Calculated properties

Formula & Symmetry & Case & Functional & Remark & Result \\
\hline
V_Si near the interface of Hf$_{0.5}$Zr$_{0.5}$O$_2$/SiO$_2$ on Si(001) & - & 1.7 Å into the Si from interface 1, the upper (001) face of Si against SiO2, at a site bonded to 4 Si & HSE06 & one site in one model; this method missed its lab check & isotropic part of the 29Si hyperfine tensor at the atom with the largest spin, charge state -1 -443.8 MHz \\
non-crystalline In–Ga–Zn oxide with [In]:[Ga]:[Zn] = 10:1:1 & - & O atom (neighbours In at 2.07 Å (which has 5 O), In at 2.12 Å (5 O), In at 2.18 Å (6 O), In at 2.22 Å (6 O)), defect-free, quenched sample 6 & LAK ΔSCF on r2SCAN geometries & not checked against measurements; a learned potential made the glass & O 1s core-level binding energy shift relative to the O average in the defect-free film 0.12 eV \\
pseudomorphic Al0.25Ga0.75N on GaN(0001) & - & Al atom (bonded to 3 N at 1.81 Å; 2.4 Å from the defect's centre; 3.4 Å into the Al0.25Ga0.75N from the interface at the N face (000-1) of GaN) at an N vacancy (charge +3; 4.1 Å into the Al0.25Ga0.75N from the interface at the N face (000-1) of GaN) in a stack & HSE06 & one small model of the interface; the alloy is an ordered stand-in & ground-state intrinsic atomic orbital charge q$_{IAO}$ of Al 1.12 e \\
clean (100) surface of silicon with buckled dimers in a p(2×2) arrangement & - & one impact of a neutral 50 eV Ne atom, incident along the normal, aimed at a point 0.1 Å from the highest Si atom, on a line that passes 0.10 Å from Si at the top and 1.82 Å from Si 1.4 Å below the top, slab at 0 K, depths below the host's highest atom, negative above it & r2SCAN molecular dynamics & the pseudopotentials make the closest collision's repulsion too low; one trajectory, not a mean & projectile d$_{NN}$ (t = 0.6 fs) 3.28 Å; projectile d$_{NN}$ (t = 3.6 fs) 2.63 Å; projectile d$_{NN}$ (t = 6.6 fs) 1.98 Å; projectile d$_{NN}$ (t = 9.6 fs) 1.36 Å; projectile d$_{NN}$ (t = 13.3 fs) 0.98 Å; projectile d$_{NN}$ (t = 16.6 fs) 1.43 Å \\
wurtzite ZnO & P6$_3$mc & Fe at an interstitial site (Fe$_{i}$), charge +2, 4 unpaired electrons, no free-carrier scattering, averaged over directions & PBEsol (partly with r2SCAN force constants) + T-matrix and Boltzmann transport & the same calculation in r2SCAN missed its lab check on dopants that give free carriers; the defect's scattering is probably a little low; leaves out scattering by the defect's spin or reorientation; sensitive to a small gap between the defect's levels & phonon thermal conductivity at room temperature and a defect density of 1 × 10¹⁷ cm⁻³ 46.3 W m-1 K-1; κ$_{lat}$(300 K) at a defect concentration of 1×10¹⁸ cm⁻³ 45.7 W m-1 K-1; phonon thermal conductivity at room temperature and a defect density of 1 × 10¹⁹ cm⁻³ 41.7 W m-1 K-1; lattice thermal conductivity κ$_L$ (300 K, 1e20 defects/cm³) 26.8 W m-1 K-1; phonon thermal conductivity at room temperature and a defect density of 1 × 10²¹ cm⁻³ 10.4 W m-1 K-1 \\
vacuum-separated ZrO$_2$ (101) slab containing 8 cation planes and constructed from the non-centrosymmetric orthorhombic structure (space group Pca2_1) & - & polar axis c, with 1 H2O taken up on each face per 37 Å² cell & PBEsol on r2SCAN+rVV10 geometries & not checked against measurements; it may have no barrier to the lower form; sensitive to the arrangement of H; only metastable & vacuum level step across the film (positive-polarization side minus negative-polarization side) -1.45 eV \\
MgZnO2 (Pmc21) with Nb on 3.12% of the Zn sites (6.6×10²⁰ cm⁻³) & - & ordered alloy, periodic array of neutral dopants, at the undoped r2SCAN lattice, no spin-orbit coupling & LAK on r2SCAN geometries & not checked against measurements & first moment of the minority-spin Nb d-derived conduction-band level, measured from the VBM 5.60 eV; lower edge of the minority-spin Nb d resonance in the conduction band relative to the valence band maximum 5.39 eV; top of the minority-spin Nb d level in the conduction band above the valence band edge 5.90 eV; degree of filling of the minority-spin niobium d impurity level lying in the conduction band 0.0 %; minority-spin Nb d conduction-band level weight on Nb 59 % \\
Mo$_{54}$N$_{36}$O$_{10}$ as a non-crystalline solid & - & melt-quenched & PBEsol & not fully relaxed; a learned potential made the glass & shortest O–O distance 2.41 Å; O–N distance of closest approach 2.40 Å; O–Mo distance of closest approach 1.92 Å; shortest N–N distance 2.47 Å; N–Mo distance of closest approach 1.84 Å; shortest Mo–Mo distance 2.39 Å \\
dangling bond of N3≡Ga• type near the GaN(0001)/Al$_2$SiO$_5$ interface & - & 0.9 Å into the GaN from interface 1, the Ga face, (0001), of GaN against Al2SiO5, total charge 0, reaction: Ga-H + H′2 → Ga-H′ + HH′ & RPBE & one path at one site in one model; not checked against measurements & energy of the reaction's starting structure, taking the isolated uncharged passivated site plus H$_2$ in vacuum as zero 1.33 eV; E(TS) w.r.t. isolated passivated site (q = 0) + gas-phase H$_2$ 2.26 eV; final-state energy relative to the isolated neutral passivated site and gas-phase H$_2$ 1.62 eV \\
m-HfO$_2$ & - & Ti–O defect pair (Ti$_{Hf}$–O$_{i}$), charge +1, spin 1/2, about C1 symmetry, nucleus: Hf with 8 O at 2.08 to 2.35 Å, 2.17 Å from the atom with the most spin & r2SCAN on HSE06 geometries & the isotropic part lacks core polarization & Hf-177 isotropic HFCC -15.4 MHz; axial part (A∥ − A$_{iso}$)/2 of the ¹⁷⁷Hf hyperfine tensor -0.40 MHz \\
α-MoTe$_2$ & - & Cu replacing Mo (Cu$_{Mo}$) & r2SCAN+rVV10 & this charge state isn't settled & closest copper–tellurium distance, charge state +2 2.64 Å; Cu displacement from the ideal lattice site, charge state +2 0.05 Å; closest copper–tellurium distance, charge state +1 2.63 Å; Cu displacement from the ideal lattice site, charge state +1 0.04 Å; closest copper–tellurium distance, charge state -1 2.60 Å; Cu displacement from the ideal lattice site, charge state -1 0.09 Å \\
Si interstitial in a-Ru$_{72}$B$_{28}$ & - & relaxed from the largest voids, mean over sites & RPBE on r2SCAN geometries & not checked against measurements; a learned potential made the glass & dissolution energy relative to bulk Si -0.59 eV; E$_{sol}$ at the TS of the minimum-barrier hop (vs. bulk Si) 0.53 eV \\
Ga dangling bond with two As and one O back-bond near the Al$_2$O$_3$/Ga-terminated GaAs(001) interface & - & 0.8 Å into the GaAs from interface 1, the upper cation-terminated (001) face of GaAs against Al2O3, total charge 0, reaction: among the atoms of Ga• + HF, a step that breaks As-Ga, Al-O and F-H and forms Al-F & LC-ωPBE & one path at one site in one model; an end point may not be fully relaxed; not checked against measurements & reaction energy, ΔE -1.18 eV \\
Al & Fm-3m & interstitial He, most stable site, He next to 6 Al & r2SCAN & rough, from a coarse k-mesh & relaxation volume 10.6 Å^3 \\
the reaction CH3CH(CH3)OH* → CH3CH(CH2)OH* + H* on Ru(0001) precovered with 0.6 cymene per nm² & - & 1.59 nm² cell, cymene: p-cymene & harmonic transition-state theory on optB88-vdW//rev-vdW-DF2 & the same calculation in rev-vdW-DF2 missed its lab check on clean surfaces' barriers; may be too fast, as any rise to the separated fragments isn't counted & log₁₀ of the forward rate constant k$_f$ (s⁻¹) at 200 °C 5.0; log₁₀ of the forward rate constant k$_f$ (s⁻¹) at 300 °C 6.3; log₁₀ of the forward rate constant k$_f$ (s⁻¹) at 400 °C 7.2 \\
Ge(111), with one H on each top Ge atom & - & etch step (*Ge)Si(OH)3 + HCl(g) → *GeH + SiCl(OH)3(g) (HCl breaking the last Si-Ge back bond), 1.25 nm² cell & r2SCAN+rVV10 & not checked against measurements & energy of adsorption before reaction (negative = favourable) -0.39 eV; reaction energy from separated reactants to separated products -0.62 eV; reaction energy from separated reactants to adsorbed products -0.91 eV; desorption energy E$_{des}$ of the volatile product 0.28 eV \\
gas-phase proton-transfer reaction SiH$_3$N(CH$_3$)$_2$ + CH$_3$CH$_2$OH → SiH$_3$OCH$_2$CH$_3$ + HN(CH$_3$)$_2$ & - & - & ωB97M-V//ωB97X-D3(BJ) & - & H(products) − H(reactants) at 298 K -41.7 kJ/mol; Gibbs free energy of the products relative to the reactants at 100 °C and 1 bar -40.8 kJ/mol; Gibbs free energy of the products relative to the reactants at 200 °C and 1 bar -40.1 kJ/mol; Gibbs free energy of the products relative to the reactants at 300 °C and 1 bar -39.2 kJ/mol; Gibbs free energy of the products relative to the reactants at 400 °C and 1 bar -38.3 kJ/mol \\
IrCp(CO)2 adsorbed on Ir(111) precovered with 5.6 CO per nm² & - & 1.61 nm² cell & RPBE//rev-vdW-DF2 & the same calculation in rev-vdW-DF2 missed its lab check on clean surfaces; an adsorbate's ring lies on the surface, and has nearly left its metal & adsorption energy E$_{ads}$ (negative = bound) 0.53 eV; E$_{ads}$ − E$_{ads}$(clean surface), positive if weaker 1.89 eV \\
thermal ALD of MoSi$_2$ on Mo/Si-terminated tetragonal MoSi$_2$(110) from MoBr$_4$, then SiCl$_4$, then H$_2$ & - & doses: 10 Pa for 2 s then 100 Pa for 10 s then 100 Pa for 10 s, with 5 s purges & a mean-field microkinetic model on r2SCAN+rVV10//rev-vdW-DF2 (worse than guessing on published processes) & this model missed its lab check; growth from the precursor alone may be false; self-limited growth, off the film's composition; not yet steady & net Mo GPC at 300 °C 0.40 atoms/nm²; net Si GPC at 300 °C 0.13 atoms/nm² \\
β-SiC & - & Cu replacing Si (Cu$_{Si}$), 3C polytype, charge -2, spin 1/2, about C1 symmetry, nucleus: C with 3 Si at 1.81 to 1.84 Å and 1 Cu at 2.01 Å, 2.01 Å from the atom with the most spin & r2SCAN on HSE06 geometries & - & spin density integrated over the atom's Voronoi cell 0.165 electrons \\
Pt interstitial in hydrogenated amorphous silicon carbonitride (a-SiCN:H, 39 at.% H) & - & charge -1, Fermi level at mid-gap, mean over cells' lowest sites & PBEsol on r2SCAN geometries & not checked against measurements; the glass is a bond-switching model & dissolution energy relative to bulk Pt 1.85 eV; solution energy with a gas-phase Pt atom as reference -4.56 eV \\
SiO$_2$(101) (α-cristobalite, 4.9 single silanols/nm²) & - & band of the rock of NH2 bonded to Hf (mixed with the Hf-N stretch of NH2 bonded to Hf; 2 modes per cell) at the reacting site after the step O-HfBr3* + NH3 → O-HfBr2(NH2)* + HBr (earlier: HfBr4 binds at O-H and loses Br as HBr), 1.6 nm² cell & r2SCAN+rVV10 & the product may have lower forms; less sure, as it couples to atoms that were held & weight of the assigned motion in the band 38 % \\
HfZrO$_4$ & Pc & Ga–Ta defect pair (Ga$_{Hf}$–Ta$_{Hf}$), polar orthorhombic phase, Hf and Zr in alternate (001) planes, charge -2 & r2SCAN & - & Q_Hf (Bader, single atom at r = 4.2 Å from the defect centre) 2.64 e; Q_Zr (Bader, single atom at r = 4.8 Å from the defect centre) 2.65 e; Q_Zr (Bader, single atom at r = 5.1 Å from the defect centre) 2.66 e; Q_O (Bader, single atom at r = 5.9 Å from the defect centre) -1.32 e \\
5-atom Pd cluster on TiN(111) capped by 1 ML F occupying the N sites of the following layer & - & lowest form found, unreacted with the surface & PBEsol & the same calculation in r2SCAN+rVV10 missed its lab check; rests on an intact structure that is metastable against reacting with the surface; an idealized termination & per-atom dissociation energy of the supported cluster into isolated adatoms 1.13 eV; detachment energy of one atom to an isolated adatom 1.58 eV; formation energy per atom with respect to bulk metal 2.32 eV; cohesive energy per atom of the adsorbed cluster, including its bonding to the surface, vs. free atoms (positive = bound) 2.12 eV \\